L12 TiCo$_{3}$ (111) surface, 10.2 Å film by DFT (PBE) => density of states within about 0.2 eV of the Fermi level 1.160 states/eV per atom, spin polarisation near the Fermi level -53.85 %, largest spin moment on one atom 1.299 μB
SnPtSe$_{4}$ (#74) by HSE06 hybrid DFT => theoretical widest gap near the Fermi level 1.049 eV, theoretical gap between filled and empty levels 1.049 eV
ScInN2 (P4/mmm), (110) surface, 6.8 Å film by PET-MAD-S 1.6 (machine-learned potential) => surface energy 1.14 J/m2
MgS (10-10) surface (#186), 10.4 Å film by RPBE => electron affinity 3.17 eV
ordered Ge$_{2.5}$Si$_{0.5}$N$_{4}$ (#82) by DFT (PBEsol) => lattice constant a 6.774 Å, lattice constant c 6.716 Å
WMo2 (P-3m1), (11-20) surface, 11.2 Å film by DFT (PBE) => mean distance to the nearest neighbour 2.678 Å, distance between the film's outermost nuclei 8.798 Å, shortest distance between two atoms 2.657 Å
HfS2 (P63/mmc) by PBE+D3(BJ) => formation energy -1.48 eV/atom
rhombohedral MoS$_{2}$, free-standing 2D crystal, 2 layers by DFT-LDA => hole mass (harmonic mean over directions) 0.975 m_e
ZrTi3GaAl3 (Pm) by AM05 (remark: doubtful: it includes the strain energy of another functional's geometry) => energy of mixing from Ti4GaAl3 and Zr4GaAl3 in the Pmmm structure 19.66 meV/atom
CdI2-type FeI$_{2}$, free-standing 2D crystal, 1 layer by rVV10 => cleavage energy 0.30 J/m2
C$_{3}$GeSi$_{6}$ (#8), Al replacing C (site 1 of 3), 1 in 9 by DFT (PBEsol) => density of states within about 0.4 eV of the Fermi level 0.162 states/eV per atom
Co$_{3}$Se$_{4}$ (001) surface (#12), 5.3 Å film by DFT (PBEsol) => magnetic moment 0.11 μB/atom
TaN, thin film exposing the (10-10) face, about 8 Å thick, with V for the outermost Ta by DFT (PBEsol) => magnetic moment 0.26 μB/atom
PdNiSi2 (P21/m), (010) surface, 10.1 Å film by r2SCAN meta-GGA => work function 4.85 eV
TaWS$_{4}$ (#8), free-standing 2D crystal, 2 layers by PBE+D3(BJ) => density of states within about 0.2 eV of the Fermi level 0.442 states/eV per atom
NiAl (#166) by DFT (PBE) (remark: doubtful: it includes the strain energy of another functional's geometry) => formation energy -0.41 eV/atom [lab value: NiAl (β, Pm-3m): formation enthalpy = -118.5 kJ/mol]
Na2TaNbO6 (P4mm) by r2SCAN meta-GGA (remark: doubtful: it includes the strain energy of another functional's geometry) => formation energy -2.84 eV/atom
Fe (#225), neutral monovacancy, 27-atom cell, from the pure elements by DFT (PBEsol) (remark: doubtful) => formation energy 2.31 eV [lab value: Fe (Im-3m): vacancy formation energy = 154 kJ/mol]
Co$_{3}$Au (111) surface (#221), 8.4 Å film by DFT-LDA => largest spin moment on one atom 1.745 μB
ordered Mg$_{0.5}$Cd$_{0.5}$Cl$_{2}$, neutral Mg vacancy in a sheet, 24-atom cell, from the pure elements by DFT (PBEsol) => formation energy 8.07 eV
Sr$_{2}$VReO$_{6}$ (#225) by DFT (PBE) (remark: doubtful) => density of states within about 0.4 eV of the Fermi level 0.441 states/eV per atom, largest spin moment on one atom 0.952 μB
Hf2ZrS6 (C2/m), sheet, 2 layers by HSE06@PBE => electron affinity 4.87 eV
ordered Ta$_{0.5}$Nb$_{0.5}$C (#166), neutral C vacancy (next to 3 Nb and 3 Ta), 32-atom cell, from the pure elements by DFT (PBE) => formation energy 0.40 eV
diamond cubic Si (110) surface, 13.6 Å film, hydrogen-capped by HSE06 hybrid DFT => ionization potential 5.07 eV
WO3 (P4/nmm) by DFT (PBE) => lattice constant a 5.346 Å, lattice constant c 4.004 Å [lab value: a = 5.25, c = 3.915 Å (α (tetragonal), phase stable 720 to 900 C)]
IrAl, (110) film, about 11 Å thick, with W for the outermost Al by DFT (PBEsol) => density of states within about 0.2 eV of the Fermi level 0.658 states/eV per atom
ordered Si$_{0.5}$Ge$_{0.5}$ (110) surface (#44), 3.4 Å film, hydrogen-capped by DFT-LDA => ionization potential 4.78 eV
rhombohedral Bi2Te3 (R-3m), sheet, 2 layers by DFT (PBEsol) => electron affinity 4.57 eV [lab value: Bi2Te3 (R-3m): electron affinity = 5.2 eV]
LiOH, free-standing 2D crystal by WC => ionization potential 5.20 eV
Hf$_{3}$ZrTi$_{2}$C$_{3}$N$_{3}$ (#157) by rev-vdW-DF2 (remark: doubtful: it includes the strain energy of another functional's geometry) => formation energy -1.37 eV/atom
B2 PdCu (Pm-3m), (110) surface, 6.4 Å film by DFT-LDA => work function 5.36 eV
YScInN$_{3}$ (#156) by r2SCAN meta-GGA => volume 12.9 Å³/atom